Crystal & Symmetry & Method & Result \\
\hline
alpha-germanium telluride & - & r²SCAN+rVV10 and r²SCAN & C11 101 GPa; C12 19.6 GPa; C13 21.2 GPa; C33 42.0 GPa; C44 34.4 GPa; C14 -20.8 GPa \\
GeAs4Se8 & F-43m & r²SCAN+rVV10 and r²SCAN & C11 43.3 GPa; C12 38.6 GPa; C44 11.2 GPa \\
lithium dihydrogen arsenate & Pna2$_1$, #33 & DFT (r2SCAN) & C11 43.6 GPa; C12 26.1 GPa; C13 28.3 GPa; C22 59.6 GPa; C23 26.0 GPa; C33 61.4 GPa \\
Mg$_3$Al$_2$Se$_6$ & R3, #146 & r²SCAN+rVV10 and r²SCAN & C11 56.5 GPa; C12 24.7 GPa; C13 25.1 GPa; C33 78.6 GPa; C44 15.9 GPa; C14 -0.2 GPa \\
In$_5$P$_3$S$_3$ & Pmm2, #25 & r²SCAN+rVV10 and r²SCAN & C44 18.5 GPa; C55 30.6 GPa; C66 5.2 GPa \\
BiMg$_2$AlO$_6$ & R3, #146 & DFT (r2SCAN) & C11 316 GPa; C12 115 GPa; C13 98.4 GPa; C33 295 GPa; C44 98.2 GPa; C14 6.1 GPa \\
BiWSbO6 & C2 & DFT (r2SCAN) & C44 22.1 GPa; C55 53.0 GPa; C66 48.3 GPa; C15 0.3 GPa; C25 -3.9 GPa; C35 -4.5 GPa \\
BiAlTeCl$_4$ & I-4, #82 & r²SCAN+rVV10 and r²SCAN & C16 0.0 GPa \\
ordered Sc$_{0.25}$Al$_{0.75}$N & Cm, #8 & DFT (r2SCAN) & C44 81.1 GPa; C55 76.6 GPa; C66 97.7 GPa; C15 -25.8 GPa; C25 -5.7 GPa; C35 -6.2 GPa \\
zinc oxide & P6$_3$mc, #186 & DFT (r2SCAN) & C11 210 GPa; C12 134 GPa; C13 108 GPa; C33 234 GPa; C44 36.0 GPa \\
Cu2CdSiTe2S2 & C2 & DFT (r2SCAN) & C11 98.3 GPa; C12 53.3 GPa; C13 41.5 GPa; C22 89.7 GPa; C23 55.7 GPa; C33 98.0 GPa \\
Ba$_8$In$_8$O$_{19}$ & Cm, #8 & DFT (r2SCAN) & C11 147 GPa; C12 78.0 GPa; C13 68.5 GPa; C22 132 GPa; C23 70.7 GPa; C33 156 GPa \\
Ga$_2$GeO$_4$ & Ama2, #40 & DFT (r2SCAN) & C44 12.0 GPa; C55 45.9 GPa; C66 18.5 GPa \\
AgAlSiSe4 & I-4 & r²SCAN+rVV10 and r²SCAN & C16 -1.2 GPa \\
CdBeSe$_2$ & Pmc2$_1$, #26 & DFT (r2SCAN) & C11 93.7 GPa; C12 42.9 GPa; C13 32.6 GPa; C22 110 GPa; C23 44.6 GPa; C33 124 GPa \\
Ag$_2$MnGeSe$_4$ & Pmn2$_1$, #31 & r²SCAN+rVV10 and PBEsol+U & C44 11.6 GPa; C55 10.6 GPa; C66 8.8 GPa \\